Computed values

LAK on r2SCAN geometries gives a Zn atom (bonded to 4 O; 3.91 Å from the defect) at an O vacancy holding one H (charge +1; as H on metal; the missing O was bonded to 1 In, 1 Ga and 2 Zn; nearest metals Zn at 1.9 Å, Ga at 1.9 Å, In at 2.2 Å, Zn at 2.4 Å and In at 3.4 Å) in amorphous In-Ga-Zn oxide (In:Ga:Zn = 1:1:2) (remark: such values missed their lab check; a learned potential made the glass) a ⁶⁷Zn C_Q of 17.7 MHz.
r2SCAN + spin-orbit coupling + Boltzmann transport with a constant mean free path gives D024 TiPt3 (No. 194) (relaxed using the r2SCAN functional) (remark: not checked against measurements) a [ρ(B) − ρ(0)]/ρ(0) (orbital, B ⊥ J, mean of three axes, Bλ = 100 T nm) of 2.9 %, a [ρ(B) − ρ(0)]/ρ(0) (orbital, B ⊥ J, mean of three axes, Bλ = 1000 T nm) of 92 %, a relative resistivity change from orbital motion in a longitudinal magnetic field, averaged over three axes at Bℓ = 100 T nm of 0.63 % and a relative resistivity change from orbital motion in a longitudinal magnetic field, averaged over three axes at Bℓ = 1000 T nm of 9.2 %.
transition-state theory on optB88-vdW//r2SCAN+rVV10 predicts that the reaction [C6H5N]H* + MoCp2H2 → [C6H5N]MoH(C5H5)2* + H2 (MoCp2H2 = bis(cyclopentadienyl)dihydridomolybdenum) at a full inhibitor layer of aniline (bound by aniline → C6H6N* + ½ H2; 4.5 per nm²), less one molecule per cell, on bare TiN(100) surface (A = 1.78 nm², P = 10 Pa) (remark: not checked against measurements; a higher saddle may lie on the way; a spectator ligand has slipped on or left its metal; an unconfirmed saddle; other bonds change too; with estimated vibrations) has a log10(net TOF / s⁻¹) at 150 °C, without competing reactions of -35.0, a log10(net TOF / s⁻¹) at 250 °C, without competing reactions of -28.5 and a log10(net TOF / s⁻¹) at 350 °C, without competing reactions of -24.0.
B2GP-PLYP-D3(BJ)//ωB97X-D3(BJ) gives the gas-phase dissociative electron attachment e⁻ + Ta(iPr)Cl4 → TaCl4 + iPr⁻ (remark: not checked against measurements) a 0 K thermochemical threshold energy of 2.57 eV.
RPBE at r2SCAN's lattice predicts that the C_O–S_O complex in low quartz (SiO2) (charge state 0, C1 symmetry) has a length of the defect's C-S bond of 1.779 Å.
transition-state theory on ωB97M-V//r2SCAN+rVV10 predicts that the reaction [C4H9S]* + Ru(tmm)(CO)3 → [C4H9S]Ru(tmm)(CO)2* + CO (Ru(tmm)(CO)3 = tricarbonyl(trimethylenemethane)ruthenium) at a full inhibitor layer of butanethiol (bound by BuSH + OH* → C4H9S* + H2O; 3.0 per nm²) on hydroxylated m-ZrO2(-111) slab carrying 4.5 bridging OH per nm² (A = 1.33 nm², P = 10 Pa) (remark: not checked against measurements; an unconfirmed saddle; with estimated vibrations) has a log10(net TOF / s⁻¹) at 150 °C, without competing reactions of -11.2, a log10(net TOF / s⁻¹) at 250 °C, without competing reactions of -9.2 and a log10(net TOF / s⁻¹) at 350 °C, without competing reactions of -7.8.
r2SCAN predicts that migration of the Mn_Ti–Vac_Ti pair in C54-TiSi2 (path: the lowest for long-range travel along one line) (remark: not checked against measurements) has a migration energy ΔEm of 4.09 eV.
PBE0-D3(BJ) gives the gas-phase reaction Ir(EtCp)(chd) + H2 → IrH(chd) + EtCpH (chd: 1,3-cyclohexadiene) (remark: not checked against measurements) an enthalpy of reaction at 298 K of 246.9 kJ/mol and an entropy of reaction, ΔS_rxn (T = 298 K, P = 1 bar) of 82 J/(mol K).
r2SCAN-D4/SMD//B3LYP-D4 with no outer waters and a literature proton hydration energy gives the aqueous-phase deprotonation [Mn(NH3)2(H2O)4]²⁺ → [Mn(NH3)2(OH)(H2O)2]⁺ + H⁺ + H2O (remark: the same calculation in ωB97M-V/SMD missed its lab check; the method's mean absolute error on like measurements is 4.0 log units) an acid ionization constant (pK_a) at 25 °C of 11.8.
PBEsol on HSE06 geometries gives Ag_Si in c-Si (charge -1, spin 1, about C3v symmetry, nucleus: Si with 3 Si at 2.32 to 2.35 Å and 1 Ag at 2.46 Å, 2.46 Å from the atom with the most spin, mean of 3 alike) (remark: the ground state is unsure) a local spin population from Voronoi analysis of 0.237 electrons.
r2SCAN+rVV10//rev-vdW-DF2 gives VCl3 (No. 148) (remark: not checked against measurements; has imaginary modes; open d shells are described poorly without a U) a ΔHf of -1.70 eV atom⁻¹. Experiment gives it a formation enthalpy of -137 kcal/mol (298 K).
r2SCAN gives CaBe2Ge2 (No. 129) (relaxed using the r2SCAN functional) a specific Sharvin conductance, (001) plane of 0.110 ×10¹⁵ S/m², a specific Sharvin conductance, (100) plane of 0.462 ×10¹⁵ S/m², a specific Sharvin conductance, (110) plane of 0.411 ×10¹⁵ S/m², a specific Sharvin conductance, (101) plane of 0.429 ×10¹⁵ S/m² and a specific Sharvin conductance, (111) plane of 0.397 ×10¹⁵ S/m².
r2SCAN+rVV10 gives a surface O atom (bonded to 2 Ti; level with the surface's top heavy atom; one of 9 alike) of bare anatase TiO2(001) (remark: the real surface's full reconstruction is left out) a min. O-Ti bond distance of 1.74 Å and an O-Ti bond length (max) of 2.20 Å.
RPBE//rev-vdW-DF2 gives IrCl(CO)(a) → Ir(CO)(a) + Cl(a) on the Ir(111) facet an ETS − EIS, with the adsorbed reactant as initial state of 0.63 eV.
RPBE on rescaled r2SCAN geometries predicts that a suspended (100)-oriented film, 1.29 nm in thickness, of NiAl (No. 221) (9 atomic layers thick, Al-terminated top and bottom, top side covered with 6.1 ordered O adatoms per nm², current in the [011] direction at 300 K) (remark: not checked against measurements) has a conductance per unit width in the ballistic limit of 14.0 G₀/nm, a ballistic conductance per unit cross-sectional area of 0.825 ×10¹⁵ S/m², a ratio of ballistic conductance per cross-sectional area to that of the bulk of 0.828, a CRTA conductivity divided by the bulk value at identical τ of 0.636 and a ballistic conductance ratio G/G_clean (same crystallographic direction) of 0.857.
PBEsol gives perovskite SrTiO3 with 3 Ba for Sr in 4 formula units (lowest arrangement found, (001) film at +3% biaxial strain, space group Pmm2) (remark: not checked against measurements; for one orientation of the dopants) a lowest zone-center optical phonon frequency of the 20-atom cell without LO-TO splitting of 66 cm⁻¹ and a highest long-wavelength optical phonon frequency (20-atom cell, no longitudinal-transverse splitting) of 778 cm⁻¹.